DFT results

Within transition-state theory on rev-vdW-DF2//r2SCAN+rVV10 (no better than guessing on published processes), the initial uptake of trichloro(cyclopentadienyl)hafnium with no inhibitor on bare Cu(111) vs. a-SiO₂ (4.1 OH/nm²) (precursor pressure of 10 Pa) (remark: this method missed its lab check on sticking probabilities; first steps on ideal surfaces, not a film's selectivity; one patch of a glass that a learned potential made; the limits are for a further step that takes 1 s or no time; the slab has a lower form; this approach missed its lab check on selectivity; uptake on SiO2 may be too low) is found to have a lower bound on the base-10 logarithm of the uptake rate on Cu(111) relative to SiO₂ at 150 °C of -7.4, a lower bound on the base-10 logarithm of the uptake rate on Cu(111) relative to SiO₂ at 250 °C of -8.1, a lower bound on the base-10 logarithm of the uptake rate on Cu(111) relative to SiO₂ at 350 °C of -8.6, an upper bound for the uptake rate on Cu(111) relative to that on SiO₂, as log10, at 150 °C of 2.1, an upper bound for the uptake rate on Cu(111) relative to that on SiO₂, as log10, at 250 °C of 2.4 and an upper bound for the uptake rate on Cu(111) relative to that on SiO₂, as log10, at 350 °C of 2.3.